C8H20N2O9 (C2/c, No. 15) | r2SCAN+rVV10 | H–O nearest-neighbor distance 0.98 angstrom | H–N nearest-neighbor distance 1.03 angstrom | C–H nearest-neighbor distance 1.09 angstrom | C–O nearest-neighbor distance 1.21 angstrom
NaBaAsO4 (P3m1) | r2SCAN | As–O nearest-neighbor distance 1.67 angstrom | Na–O nearest-neighbor distance 2.21 angstrom | Ba–O nearest-neighbor distance 2.53 angstrom
NiRh6Cu (C2/m, No. 12) | r2SCAN | Ni–Rh nearest-neighbor distance 2.62 angstrom | first-neighbor distance r(Rh–Rh) 2.63 angstrom | Rh–Cu nearest-neighbor distance 2.65 angstrom
SnGeSiO6 (P312, No. 149) | r2SCAN | Si–O nearest-neighbor distance 1.78 angstrom | Ge–O nearest-neighbor distance 1.87 angstrom | Sn–O nearest-neighbor distance 2.09 angstrom
SiBiP (Cc, No. 9) | r2SCAN+rVV10 | Si–P nearest-neighbor distance 2.25 angstrom | Si–Bi nearest-neighbor distance 2.72 angstrom
Y6Ge2AsS3 (C2/m, No. 12) | r2SCAN | Y–Ge nearest-neighbor distance 2.82 angstrom | Y–As nearest-neighbor distance 2.86 angstrom | Y–S nearest-neighbor distance 2.87 angstrom
SrCaAg2Bi2 (P-3m1, No. 164) | r2SCAN+rVV10 | Ag–Bi nearest-neighbor distance 2.82 angstrom | Ca–Ag nearest-neighbor distance 3.26 angstrom | Sr–Bi nearest-neighbor distance 3.49 angstrom
Cu2Ag8In (C2/m, No. 12) | r2SCAN | Cu–Ag nearest-neighbor distance 2.68 angstrom | first-neighbor distance r(Ag–Ag) 2.79 angstrom | Ag–In nearest-neighbor distance 2.86 angstrom
Gd2Fe12P7 (Pm, No. 6) | r2SCAN | Fe–P nearest-neighbor distance 2.19 angstrom | Gd–P nearest-neighbor distance 2.82 angstrom
K3Tl3CoO8 (R-3m, No. 166) | r2SCAN | Co–O nearest-neighbor distance 1.92 angstrom | Tl–O nearest-neighbor distance 2.26 angstrom | K–O nearest-neighbor distance 2.67 angstrom
AgCuBr2 (Cm, No. 8) | r2SCAN+rVV10 | Cu–Br nearest-neighbor distance 2.33 angstrom | Ag–Br nearest-neighbor distance 2.70 angstrom
KCuMnSe2S (Cmcm, No. 63) | r2SCAN | Cu–S nearest-neighbor distance 2.26 angstrom | Cu–Se nearest-neighbor distance 2.38 angstrom | Mn–Se nearest-neighbor distance 2.55 angstrom | K–S nearest-neighbor distance 3.24 angstrom